Computed values

Compound	Symmetry	System	Theory	Remark	Result
low-density a-InGaZnO4 (ρ = 5.53 g/cm³)	-	O vacancy holding one H (charge 0; as H on metal; the missing O was bonded to 1 In, 2 Ga and 1 Zn; nearest metals Ga at 1.8 Å, In at 2.5 Å, Ga at 2.6 Å, Zn at 2.6 Å and Zn at 3.3 Å)	HSE	not checked against measurements; a learned potential made the glass; it may ionize in a larger cell	energy relative to the mean of the two neighbouring charge states (positive if this form is never stable) 0.72 eV
(-201) TB in β-Ga2O3	-	-	GGA-PBEsol	not checked against measurements	grain boundary energy 0.234 J/m²
gaseous Te(vinyl)2⁺	-	doublet, cation of: divinyltellurium	ωB97X-D3(BJ)	-	zero-point energy 2.303 eV
hydroxylated monoclinic HfO2(-111), with 2.3 terminal OH and 2.3 bridging OH per nm²	-	Cl atom (bonded to Ta; Cl-Ta 2.32 Å; one of 2 alike) of intact adsorbed TaCl5, coverage 0.76 per nm²	r²SCAN on r²SCAN+rVV10 geometries	a bond of the surface opens	Bader charge of Cl (ground state) -0.53 e; Bader charge of Cl (with the core hole, counting its charge) 0.09 e; adsorbate's gain of Bader electrons with the core hole (which overstates the charge transfer) 0.18; range of the initial-state Cl 2p3/2 shifts over the like atoms (highest less lowest) 0.25 eV
amorphous In-Zn oxide (In:Zn = 2:1)	-	In atom (bonded to 6 O at 2.09 to 2.57 Å), defect-free, quenched sample 2	HSE06 on r²SCAN geometries	such values missed their lab check, which had only other elements; a learned potential made the glass	quadrupole coupling C_Q of ¹¹⁵In -193 MHz
freestanding 1T-PtSe2 monolayer with one Al adatom	-	-	r²SCAN+rVV10	depends on the cell's size; the carrier is lower when delocalised; the same atoms are lower as another defect; such values missed their lab check	transition level above valence band (0/-1) 1.79 eV; transition level below conduction band (0/-1) -0.22 eV; transition level relative to the vacuum level (0/-1) -4.16 eV
hydroxylated (-111) face of monoclinic-phase ZrO2 bearing 4.5 bridging OH groups per square nanometer	-	O atom (bonded to H and C, and to Zr of the surface; donating an H bond to O) of intact adsorbed HCOOH, coverage 0.75 per nm²	HSE06 ΔSCF on r²SCAN+rVV10 geometries	not checked against measurements; at best metastable, as a reacted form is lower; a bond of the surface opens	core-level O 1s binding-energy shift (relative to O bonded to H and C in gaseous HCOOH) -3.43 eV
non-crystalline Si3N4 with 4.3 surface NH2 and 4.3 surface NH per square nanometer	-	reaction [C5H7O2]* + Ru(C6H6)(chd) → [C5H7O2]Ru(C6H6)* + chd (Ru(C6H6)(chd) = (benzene)(1,3-cyclohexadiene)ruthenium) at a full inhibitor layer of acetylacetone (enol) (bound by Hacac + NH2* → C5H7O2* + NH3; 3.4 per nm²), 1.16 nm² cell	optB88-vdW//r²SCAN+rVV10	not checked against measurements; its edge-sharing tetrahedra may be unusually reactive; one patch of a glass that a learned potential made; the slab has a lower form	reaction energy (from the separated reactants to the separated products) 2.51 eV
alpha-As2Se3	-	point defect Ru_As, on the 4e site with 3 Se neighbours at a mean 2.42 Å	r²SCAN+rVV10	this charge state isn't settled	distance from the Ru atom to its nearest neighbour, Se (charge -3) 2.46 Å; displacement of the Ru atom from the lattice site (charge -3) 0.28 Å
Mo-substitutional Mn in freestanding ML 2H-MoTe2	-	-	dielectric-dependent range-separated hybrid r²SCAN	the defect holds the carrier little better than the perfect sheet does; such values missed their lab check	transition level above valence band (-1/-2) 1.95 eV; transition level below conduction band (-1/-2) -0.05 eV; transition level relative to the vacuum level (-1/-2) -3.45 eV
A-La2O3	-	point defect Zr_La, net spin 0 μB at charge +1 and 1 μB at charge 0, in a metastable form at charge +1	r²SCAN	the host also self-traps holes; such energies were too low in their lab check	vertical emission energy if radiative (hole capture at charge 0) 3.01 eV
tetragonal (P42/nmc) HfO2 with Fe on 12.5% of the cation sites and compensating vacancies on 3.12% of the O sites	-	stress-free, one quasi-random Hf28Fe4O62 cell	r²SCAN+rVV10	the tetragonal cell is distorted, and is tetragonal only on average	effective coordination number of Fe 4.4; mean bond length of Fe 1.948 Å; effective coordination number of Hf 6.7; mean bond length of Hf 2.130 Å; effective coordination number of O 3.3; mean bond length of O 2.109 Å
Si3Ge (P-4m2) at a substitutional B doping level of 1.5×10²¹/cm³ (12.5% of Ge positions)	-	ordered alloy, periodic array of neutral dopants, at the undoped r2SCAN lattice, no spin-orbit coupling	LAK on r²SCAN geometries	not checked against measurements	shift on doping of the lowest level into which the conduction band edge splits 0.131 eV; spectral weight of the lowest level into which the conduction band edge splits 83 %; shift on doping of the second-lowest level into which the conduction band edge splits 0.423 eV; spectral weight of the second-lowest level into which the conduction band edge splits 15 %
clean ruthenium (0001) surface	-	reaction SiH2(NEt2)2 → C8H21N2Si* + H* (by C-H scission; SiH2(NEt2)2 = bis(diethylamino)silane) at a full inhibitor layer of (dimethylamino)trimethylsilane (bound by SiMe3(NMe2) → SiC5H14N* + ½ H2; 1.9 per nm²), 1.57 nm² cell, gas at 10 Pa	transition-state theory on optB88-vdW//r²SCAN+rVV10	not checked against measurements; an unconfirmed saddle; the inhibitors move aside, over an unknown barrier; with estimated vibrations	Arrhenius activation energy of the reaction from the adsorbed state (250 °C) 0.69 eV; log10 of the rate constant of the reaction from the adsorbed state in s⁻¹ (250 °C) 4.8; log10 of the reverse rate constant in s⁻¹ (250 °C) 6.3; log10 of the reaction probability per collision (250 °C) -8.5
O vacancy with Mg in place of Hf beside it near the interface of amorphous HfO2 on amorphous InGaZnO4	-	0.0 Å into the amorphous HfO2 from interface 1	HSE	one site in one model; shallow levels aren't counted; includes a wider rearrangement of the stack	stable charge across the gap of amorphous InGaZnO4 0.00 e
neutral N atom interacting with a neutral Sb atom in vacuum	-	lowest electronic state found, classical scattering by the repulsive part of the potential, by centre-of-mass energy	scalar-relativistic MP2	not checked against measurements	momentum-transfer cross section (at 100 eV) 3.04 Å²; momentum-transfer cross section (at 300 eV) 1.75 Å²; momentum-transfer cross section (at 1000 eV) 0.847 Å²; momentum-transfer cross section (at 3000 eV) 0.375 Å²
Al_N in the TiN(111)/m-HfO2(001)/TiN(111) stack	-	in the electrode's outer plane at interface 1, at a site bonded to 6 Ti, 6.3×10¹³ per cm²	r²SCAN	one site in one model; the defect moves or rebonds away from this site	length of the Al atom's shortest bond, to N 2 Å; Bader charge of the Al atom 0.59 e
oxygen vacancy in amorphous indium–gallium–zinc oxide (In:Ga:Zn atomic ratio 4:1:1)	-	174-atom sample no. 6	HSE06 + transition-state theory with r²SCAN prefactors	a learned potential made the glass; not checked against measurements	log10 of the defect's diffusivity in cm²/s (at 200 °C, Fermi level at the conduction band minimum, with trapping at charge 0) -11.4; log10 of the defect's diffusivity in cm²/s (at 300 °C, Fermi level at the conduction band minimum, with trapping at charge 0) -9.7; log10 of the defect's diffusivity in cm²/s (at 400 °C, Fermi level at the conduction band minimum, with trapping at charge 0) -8.5
adsorbed CH2OH on Mo(110) with preadsorbed N(CH3)2 at 4.5 per nm²	-	1.12 nm² cell	RPBE//rev-vdW-DF2	the same calculation in rev-vdW-DF2 missed its lab check on clean surfaces; the layer rearranges into a higher form than its reference, and a lower one may exist	formation energy (against CH4(g), H2O(g) and H2(g)) 2.45 eV; change in adsorption energy from the clean surface (positive if weaker) 1.12 eV
SiHI3* decomposition to SiI3* + H* on the Si termination of C49-TiSi2(021) in the a < c < b cell setting	-	-	harmonic transition-state theory on optB88-vdW//rev-vdW-DF2	the same calculation in rev-vdW-DF2 missed its lab check on barriers; the surface itself rearranges; an adsorbate has partly split	log10 of the backward rate constant in s⁻¹ (300 °C, per site at unit coverages) 2.5
bare Ru(0001) versus amorphous SiO2 with 4.1 OH per nm²	-	initial uptake of bis(tert-butylimido)bis(dimethylamido)molybdenum with no inhibitor, precursor at 10 Pa	transition-state theory on optB88-vdW//r²SCAN+rVV10 (no better than guessing on published processes)	r2SCAN+rVV10 missed its lab check on sticking probabilities; first steps on ideal surfaces, not a film's selectivity; one patch of a glass that a learned potential made; the slab has a lower form; this approach missed its lab check on selectivity; uptake on Ru(0001) may be too high; uptake on SiO2 may be too high	log10 of the uptake rate on Ru(0001) over that on SiO2 (150 °C) 0.0; log10 of the uptake rate on Ru(0001) over that on SiO2 (250 °C) 0.0; log10 of the uptake rate on Ru(0001) over that on SiO2 (350 °C) 0.0
SiO2 glass of ordinary density modelled by the bond-switching method	-	one triplet O2 molecule, at one cell's bottleneck, in a ring of 9 Si and 9 O atoms, centred 1.98 Å from the nearest atom of the undisturbed glass, closest contact O to O 2.49 Å, at the transition state	r²SCAN+rVV10	the glass is a bond-switching model; the search can miss sites where the gas takes an electron or reacts	Bader charge of the molecule -0.03 e; share of the free molecule's spin that stays on it 0.98; bond length in the molecule 1.225 Å; largest displacement of an atom of the glass 0.50 Å; strain energy of the glass 0.42 eV
wurtzite GaN	P63mc	vacancy of Ga next to interstitial F, charge +1, spin 3/2, about C3v symmetry, nucleus: F with 1 N at 1.46 Å, part of the defect, 2.58 Å from the atom with the most spin	HSE	a state with opposed spins is lower; the ground state is unsure; in a test radical the isotropic part was over 25% off the all-electron value	principal ¹⁹F hyperfine value (smallest in size) 143 MHz; principal ¹⁹F hyperfine value (middle in size) 176 MHz; principal ¹⁹F hyperfine value (largest in size) 176 MHz; core-polarization part of the isotropic ¹⁹F hyperfine coupling -16.6 MHz
an isolated pair of neutral C and La atoms	-	lowest electronic state found, head-on collision, by centre-of-mass energy	scalar-relativistic CCSD(T)	not checked against measurements; less sure, as one determinant describes the pair poorly	distance of closest approach (at 30 eV) 1.124 Å; distance of closest approach (at 3000 eV) 0.2801 Å
an O vacancy with added 2 H near the interface of amorphous Al2O3 on amorphous InGaZn4O7	-	0.2 Å into the amorphous InGaZn4O7 from interface 2	r²SCAN	one site in one model; a lower structure may be missing; includes a wider rearrangement of the stack; not checked against measurements	binding energy (positive if bound) relative to 2 free H atoms (charge +2 before and after) 6.02 eV; binding energy (positive if bound) relative to 2 free H atoms (Fermi level at the CBM of amorphous InGaZn4O7) 6.02 eV
gaseous MoOClI	-	name: chloroiodooxomolybdenum	ωB97M-V//ωB97X-D3(BJ)	not checked against measurements; probably a little low, as the bonds to iodine come out too short	vertical electron affinity 2.22 eV; anion vertical detachment energy 2.39 eV
monoclinic (P21/c) ZrO2 with Gd on 6.25% of the cation sites, Ti on 3.12% of the cation sites and compensating vacancies on 1.56% of the O sites	-	stress-free, one quasi-random Zr29Gd2TiO63 cell	r²SCAN+rVV10	not checked against measurements	energy relative to the polar Pca21 phase -29.2 meV per formula unit
amorphous In-Ga mixed oxide with a molar In-to-Ga ratio of 1:5	-	Ga atom (bonded to 5 O; 3.31 Å from the defect) at interstitial H (charge -1; as a hydroxyl; nearest metals Ga at 2.6 Å, Ga at 2.6 Å, Ga at 2.7 Å, Ga at 2.8 Å and Ga at 2.8 Å)	r²SCAN	not checked against measurements; a learned potential made the glass; metals trap two of the electrons, and in HSE06 such forms are almost never as stable as charge +1; includes a lasting rearrangement of the glass; without the cell's charged background, about 0.2 eV higher per unit of positive charge; with the core hole its sign may differ	initial-state Ga 1s binding-energy shift (relative to its element's mean in the defect-free film) -0.52 eV; initial-state Ga 1s binding-energy shift (relative to the same atom without the defect) 0.00 eV
an isolated pair of neutral Mn and La atoms	-	lowest electronic state found, relative to the separate atoms	scalar-relativistic ωB97M-V	not checked against measurements	interaction energy (0.3 Å apart) 8666.1 eV; interaction energy (0.35 Å apart) 5837.5 eV; interaction energy (0.4 Å apart) 4090.1 eV; interaction energy (0.45 Å apart) 2909.3 eV; interaction energy (0.5 Å apart) 2073.0 eV; interaction energy (0.6 Å apart) 1115.0 eV
Mg-Sn co-doped wurtzite AlN with 4.17% Mg and 4.17% Sn on the cation sites	-	stress-free, one quasi-random Al44Mg2Sn2N48 cell, single domain	HSE	not checked against measurements	elastic constant C11 388 GPa; elastic constant C12 137 GPa; elastic constant C13 108 GPa; elastic constant C33 362 GPa; elastic constant C44 116 GPa
Ti3SiC2	P63/mmc	point defect Al_C	r²SCAN	-	Bader charge of Al -0.24 e; magnetic moment of Al 0.0 μB; relaxation volume 14.2 Å³; shortest Al-Ti distance 2.33 Å
As_2O≡Ga• defect near the interface of Al2O3 on cation-ended In0.5Ga0.5As(001)	-	0.5 Å into the In0.5Ga0.5As from interface 2, the lower cation-terminated (001) face of In0.5Ga0.5As against Al2O3, total charge 0, reaction: Ga-H → bare Ga + H in a nearby bond	r²SCAN	one path at one site in one model; the bonds that change differ from those named; the products have a lower arrangement; not checked against measurements	reverse barrier 0.24 eV; reaction energy (final less initial state) 0.83 eV